DFT results

According to r2SCAN meta-GGA, Au3PS3 (R3c) has an average electron effective mass of 0.44 m_e.

At the RPBE level, Cd<sub>3</sub>HgSTe<sub>3</sub> (No. 6) (+0.5% biaxial strain in the (100) plane) (remark: doubtful: the gap is so narrow that the bands may be crossed or inverted) shows a theoretical VBM–CBM gap of 0.1 eV.

At the PBE+U level, C<sub>2</sub>Gd<sub>2</sub>LaNi<sub>13</sub> (No. 191) shows a ΔH<sub>f</sub> of -0.2 eV atom⁻¹.

At the RPBE level, CsCl-type NiZr shows a near-Fermi-level density of states (DOS, window half-width ≈ 0.2 eV) of 1.126 states/eV per atom and an average Fermi velocity of 4.416 10⁵ m/s.